First-principles data

formula	symmetry	case	theory	remark	result
beta-Mn-type Re<sub>2</sub>Mo<sub>3</sub>C	-	r2SCAN-relaxed structure	HSE06 + Boltzmann transport with a constant mean free path	the same calculation in r2SCAN missed its lab check	apparent carrier density from the size of the mean Hall coefficient at 295 K 6.75 ×10²² cm⁻³; Hall mobility at 295 K per nm of mean free path 0.466 cm²/(V s)
Zr5Rh2In4	Pbam	r2SCAN structure, axes c < a < b	HSE06 + Boltzmann transport with a constant mean free path	the same calculation in r2SCAN missed its lab check; so anisotropic that a polycrystal's value can lie far from the mean	apparent carrier density from the size of the mean Hall coefficient at 295 K 0.201 ×10²² cm⁻³
In<sub>4</sub>Rh<sub>2</sub>Sc<sub>5</sub>	Pbam	r²SCAN geometry, c < a < b setting	r²SCAN + spin-orbit coupling + Boltzmann transport with a constant mean free path	the same calculation in r2SCAN missed its lab check; so anisotropic that a polycrystal's value can lie far from the mean	apparent carrier density from the size of the mean Hall coefficient at 295 K 4.52 ×10²² cm⁻³; Hall mobility at 295 K per nm of mean free path 0.598 cm²/(V s)
Sc3Ni2Si3	Cmcm	r2SCAN structure, axes a < b < c	PBEsol + Boltzmann transport with a constant mean free path	the same calculation in r2SCAN missed its lab check	apparent carrier density from the size of the mean Hall coefficient at 295 K 1.77 ×10²² cm⁻³; Hall mobility at 295 K per nm of mean free path 1.34 cm²/(V s)